Simulation summary

An O atom (bonded to 3 Ga; 3.22 Å from the defect) at an O vacancy (charge 0; the missing O was bonded to 3 Ga; nearest metals Ga at 1.6 Å, Ga at 1.7 Å, Zn at 3.4 Å, Zn at 3.4 Å and Ga at 3.5 Å) in amorphous Ga-Zn oxide (Ga:Zn = 2:1) was studied in HSE06 on r²SCAN geometries (remark: such values missed their lab check; a learned potential made the glass; includes a lasting rearrangement of the glass), where its ¹⁷O quadrupolar coupling constant C_Q equals 6.20 MHz. Within ωB97M-V/SMD//B3LYP-D4 with no outer waters, the aqueous conversion of [WO2(C2H2O3)(OH)2]²⁻ (distorted octahedral, singlet, ligand bound by 1 alcohol O and 1 carboxyl O) to [WO3(C2H2O3)]²⁻ (trigonal bipyramidal, singlet, ligand bound by 1 alcohol O and 1 carboxyl O) (balanced by liquid water; ligand, in any protonation state: glycolate) (remark: not checked against measurements) is found to have a ΔG°(25 °C) of -11.0 kJ mol⁻¹.